First-principles data

When an O atom (bonded to 1 Ga and 3 Zn; 3.78 Å from the defect) at interstitial H (charge -1; as a hydroxyl; nearest metals Zn at 2.2 Å, Ga at 2.3 Å, Zn at 2.5 Å, Zn at 2.6 Å and Zn at 2.7 Å) in amorphous Ga-Zn mixed oxide with a molar Ga-to-Zn ratio of 1:5 is calculated with r2SCAN meta-GGA (remark: such values missed their lab check; a learned potential made the glass; metals trap two of the electrons, and in HSE06 such forms are almost never as stable as charge +1; includes a lasting rearrangement of the glass), the quadrupole coupling C_Q of ¹⁷O is -2.10 MHz and the field-gradient asymmetry η is 0.31.
When the ligand-exchange pathway from MoO₂Br₂ + SiH₂Cl₂ to MoH(O)₂Br + SiHBrCl₂ in the gas phase is calculated with CCSD(T)//ωB97X-D3(BJ) (remark: not checked against measurements), the reaction enthalpy at 298 K is 50.9 kJ/mol.
When NbCoSi [#62] (r2SCAN structure, axes b < a < c) is calculated with LAK, the ballistic conductance per area (across the (111) plane) is 0.184 ×10¹⁵ S/m².
When the formation of [Co(C₂H₃N₃)(H₂O)₅]²⁺ from [Co(H₂O)₆]²⁺ and C₂H₃N₃ in aqueous solution with release of H₂O (ligand, in any protonation state: 1,2,3-triazole) is calculated with ωB97M-V/SMD//B3LYP-D4 with no outer waters (remark: this method missed its lab check; the method's mean absolute error on like measurements is 8.1 log units), the log10 of the binding constant at 25 °C is 0.5 and the standard Gibbs energy of reaction at 25 °C is -2.6 kJ/mol.
We ran transition-state theory with Eckart tunneling on PBE0-D3(BJ)//ωB97X-D3(BJ) (ωB97X-V for some structures) on the gas-phase reaction MoOCl4 + SiH3OH → Mo(OSiH3)(OH)Cl4 (second reactant: a molecular model of a lone silanol, in its smallest model; surface modeled: silica) (remark: not checked against measurements) and found that its log10 of the rate constant in cm³ molecule⁻¹ s⁻¹ (100 °C, high-pressure limit) is -26.9, its log10 of the rate constant in cm³ molecule⁻¹ s⁻¹ (200 °C, high-pressure limit) is -24.4, its log10 of the rate constant in cm³ molecule⁻¹ s⁻¹ (300 °C, high-pressure limit) is -22.6 and its log10 of the rate constant in cm³ molecule⁻¹ s⁻¹ (400 °C, high-pressure limit) is -21.4.
We ran harmonic transition-state theory on r²SCAN+rVV10//rev-vdW-DF2 on the reaction Mo((CH3)3CN)2(C2H5)Cl* + H* → Mo((CH3)3CN)2Cl* + C2H6* on Mo(110) (remark: the same calculation in rev-vdW-DF2 missed its lab check on barriers; a bond is so stretched that an adsorbate may be little more than its pieces; the barrier may be far too high, as the path may not begin at the reactant's lowest pose) and found that its log10 of the forward rate constant in s⁻¹ (200 °C, per site at unit coverages) is 0.3, its log10 of the forward rate constant in s⁻¹ (300 °C, per site at unit coverages) is 2.5 and its log10 of the forward rate constant in s⁻¹ (400 °C, per site at unit coverages) is 4.0.
When an isolated neutral Cs–Pb atom pair (lowest electronic state found, spin-unrestricted) is calculated with scalar-relativistic LDA (remark: unlike r2SCAN's), the net number of unpaired spins (0.9 Å apart) is 3 and the net number of unpaired spins (2.6 Å apart) is 1.
When Cr3Si-type Nb₃Si (r2SCAN structure) is calculated with HSE06 hybrid DFT (remark: the lattice has imaginary phonons at 295 K in one or more functionals), the ballistic conductance per area (across the (001) plane) is 0.718 ×10¹⁵ S/m², the ballistic conductance per area (across the (110) plane) is 0.777 ×10¹⁵ S/m² and the ballistic conductance per area (across the (111) plane) is 0.793 ×10¹⁵ S/m².